Calculated properties

LDA run on (010)-oriented Sc5ZrN6 surface (space group C2/m), 14.3 Å film finished: density of states within about 0.2 eV of the Fermi energy = 0.151 states/eV per atom
HSE run on AcLa2O4I (space group P4/mmm) finished: lattice parameter a = 4.181 Å, cell parameter along the c axis = 9.967 Å, ρ_calc = 6.631 g cm⁻³, average nearest-neighbor distance ⟨dNN⟩ = 2.538 Å, mean interatomic distance between iodine and its 20 nearest neighbouring atoms = 3.979 Å
PET-OMat-S (machine-learned potential) run on Cd4HgZnS6 (space group P3m1), neutral sulfur monovacancy (site 1 of 6), 36-atom cell, from the pure elements finished: E_form = 2.77 eV
HSE run on FeRh4AuGa2 (space group P4/mmm), neutral gallium monovacancy (next to 4 Au and 8 Rh), 32-atom cell (remark: doubtful) finished: total spin magnetic moment of the cell = 22.53 Bohr magnetons
MS0 run on HfAs (space group Cmcm) finished: density of states within about 0.4 eV of the Fermi energy = 0.425 states/eV per atom
r2SCAN+SOC run on ordered Zr0.5Ti0.5Sb (space group P21) finished: density of states within about 0.4 eV of the Fermi energy = 0.519 states/eV per atom
HSE run on CdZnSeTe (space group R3m) finished: lattice parameter a = 4.323 Å, cell parameter along the c axis = 21.52 Å
GGA-PBEsol run on Hf3PtAl3Ge2 (space group P31m), neutral antisite platinum on the hafnium sublattice, 27-atom cell finished: density of states within about 0.4 eV of the Fermi energy = 0.499 states/eV per atom
HSE06+D3(BJ) run on In3GaTeSe3 (space group Pm) finished: average electron effective mass = 0.13 mₑ
HSE run on ZrTi5 (space group P-62m) finished: theoretical band-gap energy = 0.00 eV
HSE run on half-Heusler LuPtSb finished: theoretical maximum gap around the Fermi energy = 0.449 eV, theoretical occupied-unoccupied gap = 0.449 eV
r2SCAN+D3(BJ)-ATM run on geikielite (magnesium metatitanate), copper dopant on a titanium site, 1 in 14 finished: substitution energy = 10.28 eV
BEEF-vdW run on KCuTe (space group P63/mmc), zinc dopant on a copper site, 1 in 8 (remark: doubtful: the moment doesn't fit the electron count, so bands are partly filled on this k-mesh) finished: total spin magnetic moment of the cell = 0.633 Bohr magnetons, largest local magnetic moment (spin contribution) = 0.077 Bohr magnetons
r²SCAN run on C16N8H48BrCl3 (space group P1) (remark: doubtful) finished: hole effective mass (harmonic mean over directions) = 4.973 mₑ
HSE run on (110)-oriented BaGa2Ge2 surface (space group Cmcm), 12.2 Å film (remark: doubtful: it includes the strain energy of another functional's geometry) finished: γ_surf = 0.80 J/m2
HSE run on (11-20)-oriented NbCuSe2 surface (space group P63mc), 8.8 Å film finished: theoretical band-gap energy = 0.37 eV